rhombohedral Zr5Al2B3 [R-3m] by DFT (r2SCAN) → density 5.019 g/cm3, mean nearest-neighbor separation 2.525 angstrom, a 3.409 angstrom, lattice parameter c 53.48 angstrom, mean distance between the boron site and the 6 closest atoms 2.401 angstrom
NaAuO2 [Cmcm], +2% uniaxial strain along [010] by PET-OMat-S (machine-learned potential) → average volume per atom 16 Å³/atom
trigonal SnV2S5Te [P3m1], (0001) biaxial strain, ε∥ = +1.5%, ε⊥ = 0 by HSE06+D3(BJ) → magnetization M 0.2 μB per atom
Hg4ZnSe4Te [Imm2], -1% biaxial strain in the (001) plane by DFT (r2SCAN) → elastic strain energy 0.840 meV atom⁻¹, mean in-plane stress σ∥ (positive = tensile) -0.448 GPa
C6H6AlIO2 [P-1], at 1 GPa by HSE06+D3 → average volume per atom 12 Å³/atom
monoclinic SrCF [C2/m], biaxial ε∥ = -3%, (001) plane by GW (G0W0 from HSE06) → computed smallest valence-to-conduction band gap at the same k-point 6.929 eV
hexagonal Rh3Ir [P63/mmc], lattice fixed to that of Rh3Co by PBEsol+DMFT → computed electronic band gap 0.0 eV
orthorhombic IrCo6Ni5 [Cmmm] by HSE12 → computed electronic band gap 0.0 eV
TaTiRu2 [P4/mmm] by TM → enthalpy of formation -0.5 eV/atom
rhombohedral PdAg6 [R-3m] by PBEsol+DMFT → largest long-lived d-shell local moment in the paramagnetic state 0.012 μ_B, largest instantaneous d-electron local moment 0.544 μ_B, quasiparticle mass enhancement factor m*/mb 1.004
monoclinic C2H4Sb4 [Cc] by MS-B86bl (remark: doubtful) → hole effective mass (harmonic mean over directions) 0.734 m₀
Hf5AgIn4 [P4/mmm] by DFT (r2SCAN) → D(E) averaged from about 0.2 eV below to about 0.2 eV above EF 0.558 states/eV per atom
monoclinic Bi4S3Te3 [Cm], biaxial ε∥ = +1.5%, (0001) plane by DFT-LDA → conduction-band effective mass 0.32 m₀
BaIrGeO6 [P312], +2% biaxial strain in the (0001) plane by hybrid DFT (HSE06) → highest spin moment of any atom 1.576 μ_B
rhombohedral Ta5C3P2 [R-3m] by r2SCAN+SOC → D(E) averaged from about 0.2 eV below to about 0.2 eV above EF 0.255 states/eV per atom
Fe2S3 [P21/m] by BLYP (remark: doubtful: it includes the strain energy of another functional's geometry) → relative energy E_rel (reference: C2/m structure) -52.30 meV atom⁻¹
cubic Mg6GeO8 [Fm-3m], biaxial ε∥ = +0.8%, (001) plane by DFT (PBEsol) → elastic strain energy 0.997 meV atom⁻¹, mean in-plane stress σ∥ (positive = tensile) 2.214 GPa
orthorhombic KLaAs [Imm2], pressurized to 6 GPa by DFT (r2SCAN) → average volume per atom 28 Å³/atom
rhombohedral KNbO3 [R3m] by GW (G0W0 from LDA) → computed electronic band gap 3.6 eV
monoclinic Ru2CuAl6 [C2/m], atomic ordering with Immm symmetry by DFT (r2SCAN) → average volume per atom 16 Å³/atom
tetragonal RuNiAl2 [P4/mmm] by MACE-MPA-0 (machine-learned potential) (remark: without LO-TO splitting) → top zone-centre optical mode 375 cm⁻¹
tetragonal Ba2TaNbO6 [P4/mmm] by PBEsol+DMFT → largest long-lived d-shell local moment in the paramagnetic state 0.368 μ_B, largest instantaneous d-electron local moment 1.571 μ_B, quasiparticle mass enhancement factor m*/mb 1.281
M'-type lutetium tantalate, biaxial ε∥ = +0.75%, (010) plane by hybrid DFT (HSE06) → computed smallest valence-to-conduction band gap at the same k-point 5.985 eV, median optical transition energy E_med 10.53 eV
triclinic Sb4Ta2O11 [P-1] by M05 → computed smallest valence-to-conduction band gap at the same k-point 4.653 eV